Computed values

Q: What does r2SCAN+rVV10 give for C8H22I6N2Sn2 (C2/c)?
A: The closest N–H contact distance is 1.03 Å, the closest H–C contact distance is 1.09 Å, the closest H–I contact distance is 2.62 Å and the closest Sn–I contact distance is 2.91 Å.

Q: What does r2SCAN meta-GGA give for MgNiIr4Ga2 (P4/mmm)?
A: The real dielectric function ε1(633 nm) is 3.9 and the imaginary permittivity ε″ at 633 nm is 23.

Task: estimate the r2SCAN+rVV10 result for Ba2Cd2O2TeSe (P3m1).
Answer: energy offset between the first and second valence bands 0.00 eV

Task: estimate the r2SCAN + spin-orbit coupling result for RbYZnSe3 (Cmcm).
Answer: valence-band spin splitting 0.00 meV, linear spin-splitting coefficient for holes 0.00 eV Å, CB spin splitting 0.00 meV and spin-splitting strength α in the conduction band 0.00 eV Å

Q: What does r2SCAN+rVV10 give for the 121Sb Mössbauer spectrum of Ba2HgSbP (P21/m)?
A: The Sb Mössbauer isomer shift with respect to InSb is 0.42 mm/s, the Sb quadrupole interaction eQV_zz is 8.31 mm/s, the antimony electric field gradient (Vzz) is -19.0 ×10²¹ V/m² and the ηQ(Sb) is 0.73.

Q: What does r2SCAN+rVV10 give for recoil-free γ-ray resonance absorption by tin-119 in InSn3Te4 (P4/mmm)?
A: The ⟨δ⟩ relative to CaSnO3 or SnO2 is 3.45 mm/s.

Q: What does HSE06 hybrid DFT give for EuGd2O4 (Fd-3m)?
A: The theoretical bandgap energy is 2.08 eV.

Task: estimate the r2SCAN meta-GGA result for HfVSn (P4/nmm).
Answer: V quadrupolar coupling magnitude 0.624 MHz, max. NQR freq. (V) 0.134 MHz, tin electric field gradient (Vzz) -1.26 ×10²¹ V/m² and ηQ(Sn) 0.00

Task: estimate the r2SCAN+rVV10 result for Sr2Pd2Bi (Immm).
Answer: imaginary part of the interband dielectric function at 3 eV 7.7 and imaginary part of the interband dielectric function at 5 eV 5.1

Task: estimate the r2SCAN meta-GGA result for CuAuS4 (P2/c).
Answer: mean net atomic charge of Cu from Bader analysis 0.59 e, mean net atomic charge of Au from Bader analysis 0.39 e and mean net atomic charge of S from Bader analysis -0.24 e

Task: estimate the r2SCAN+rVV10 result for Ba2Te3O8 (C2/c).
Answer: energy offset between the first and second valence bands 0.00 eV

Q: What does r2SCAN meta-GGA give for full-Heusler Ru2TiGe?
A: The mean net atomic charge of Ru from Bader analysis is -0.78 e, the mean net atomic charge of Ti from Bader analysis is 1.46 e and the mean net atomic charge of Ge from Bader analysis is 0.10 e.

Task: estimate the r2SCAN meta-GGA result for Sc3Ag4Si4 (Immm).
Answer: elastic constant C44 60.5 GPa, elastic constant C55 39.1 GPa and elastic constant C66 52.4 GPa

Task: estimate the r2SCAN meta-GGA result for HoMo2SbO9 (C2/c) (remark: 4f levels left out).
Answer: ΔE_hull 0.0 meV/atom, crystallographic density Dx 5.16 g/cm^3 and formation energy with SOC -2.392 eV per atom

Task: estimate the r2SCAN meta-GGA result for MgRhF5 (C2/c).
Answer: closest Mg–F contact distance 1.90 Å and closest Rh–F contact distance 1.97 Å

Q: What does r2SCAN + spin-orbit coupling give for ScAlTe3 (Ama2)?
A: The r²SCAN bandgap including SOC is 0.80 eV.

Task: estimate the r2SCAN meta-GGA result for Ba2Pd6AuBi (R-3).
Answer: mean atomic volume 23.3 A^3/atom

Q: What does r2SCAN meta-GGA give for TiPdPt2 (P4/mmm)?
A: The closest Pd–Pt contact distance is 2.76 Å and the closest Ti–Pt contact distance is 2.76 Å.

Task: estimate the r2SCAN meta-GGA result for Rb3PrPm2O6 (C2/m).
Answer: valence-band hole effective mass at an angle of 11° to a 2.5 m_e, hole mass along the b-axis 2.8 m_e and hole effective mass at 11 degrees from the direction perpendicular to the ab plane 5.0 m_e

Q: What does r2SCAN meta-GGA give for La8RuAg2C (P-1)?
A: The plasma energy ħω_p is 1.77 eV, the √⟨v_F²⟩ is 2.04 ×10⁵ m/s, the λ × ρ0 is 34.5 ×10⁻¹⁶ Ω m², the ωp,min is 1.61 eV, the largest principal plasma frequency is 1.92 eV and the best-axis ρλ is 30.1 ×10⁻¹⁶ Ω m².

Task: estimate the r2SCAN+rVV10 result for Cs4HClF2 (P2/m).
Answer: hole mass along the b-axis 5.3 m_e, mh* (2° from c) 14 m_e and effective hole mass along a direction tilted 2° from the normal to the b–c plane 28 m_e

Task: estimate the r2SCAN meta-GGA result for Y4Rh3Ga16 (P4/mmm).
Answer: formation enthalpy -0.69 eV per atom

Q: What does r2SCAN+rVV10 give for RbBi2Br7 (P-1)?
A: The pressure coefficient of the band gap dE_g/dP is -75.8 meV/GPa, the theoretical ∂Eg/∂(ln V) is 1.17 eV, the theoretical change in the smallest direct energy gap per unit volumetric strain is 1.36 eV and the hydrostatic bulk modulus is 15.5 GPa.

Task: estimate the r2SCAN meta-GGA result for CaPd3Au (Imma).
Answer: L* value 80, CIELAB a* -2, colour coordinate b* 5 and CIELAB chroma C* 5